BEEF-vdW predicts that Sr2ZnBN3 in P4/mmm, tetragonal has an electronic density of states near the Fermi level (within about 0.2 eV) of 0.107 states/eV per atom.
r²SCAN predicts that Ni2GaS3 in Cm, monoclinic (Cm configuration) has an electronic density of states near the Fermi level (within about 0.4 eV) of 0.486 states/eV per atom and a ΔE vs. Cc order of -31.68 meV/atom.
GGA-PBEsol gives YTaN2O in Pmc21 a lowest optical phonon frequency at Γ (imaginary shown as negative) of 82.35 cm^-1.
GGA-PBEsol gives Ag3CuSe2 in R32, rhombohedral ((11-20) biaxial strain, ε∥ = -1.5%, ε⊥ = 0) an electronic density of states near the Fermi level (within about 0.2 eV) of 0.049 states/eV per atom, an elastic strain energy of 5.416 meV/atom and a mean in-plane stress (negative in compression) of -2.872 GPa.
r²SCAN gives Cs2GeF6 in Fm-3m a ΔEf of -3.01 eV per atom.
r²SCAN predicts that Mn2PdNi6 in C2/m, monoclinic has a magnetic moment of 1.33 μB/atom.
SevenNet-l3i5 (machine-learned potential) gives Zr2Mo3Ni in R-3m, rhombohedral a K0 of 170 GPa.
PET-OMat-S (machine-learned potential) predicts that Au in Fm-3m, cubic (under uniaxial strain of +2.4% in the [110] direction) has an elastic strain energy of -0.103 meV/atom and a σ (uniaxial, tension positive) of -0.029 GPa.